Ga₄AlAs₅ (space group Imm2) | DFT-r2SCAN | mean atomic volume 22.8 Å3/atom
Cd₄HgTe₅ (space group Imm2) | PET-OMat-S (machine-learned potential) | mean atomic volume 36.5 Å3/atom
W₂MoSi₆ (space group Fmmm) | DFT-r2SCAN | mean atomic volume 13.4 Å3/atom
NiZnS₄ (space group P2₁/c) | DFT-r2SCAN | mean atomic volume 16.1 Å3/atom